Simulation summary

Formula; Space group; Case; Method; Remark; Result
HgCdO2; No. 166; (11-20) slab, 5.2 Å thin film; DFT-PBEsol; -; surface energy γ 0.5 J m-2
ScBi2S4Cl; C2/m; (010) surface, 7.8 Å film; DFT-PBEsol; -; E_vac − E_VBM 6.2 eV
TaW2S4Se2; Cm; -; r²SCAN+D3(BJ); -; average DOS within approximately ±0.4 eV of the Fermi level 0.282 states/eV per atom
WTaZr2C4; No. 10; molybdenum at the tantalum position, site fraction 1/4; DFT-PBEsol; -; ΔE_sub 1.4 eV
Fe8Ir; No. 139; -; DFT-r2SCAN; doubtful: it relaxed to a cell whose proportions differ from the given one's by over 8%; "average DOS within approximately ±0.4 eV of the Fermi level 0.682 states/eV per atom; electron spin polarization in an energy window around E_F -51.54 %; largest local spin magnetic moment μ_spin 2.940 μ_B"
NiScMg; No. 123; (110) slab, 6.7 Å thin film; DFT-r2SCAN; -; average DOS within approximately ±0.2 eV of the Fermi level 0.646 states/eV per atom
Rb2GeF6; No. 186; neutral fluorine monovacancy (5-fold site), vs. pure elements, 36 atoms/cell; SevenNet-l3i5+D3(BJ) (machine-learned potential); -; defect formation energy 4.7 eV
CsKNa2Te2; P-3m1; (10-10) surface, 13.9 Å film; MS-PBEl; -; E_vac − E_VBM 4.0 eV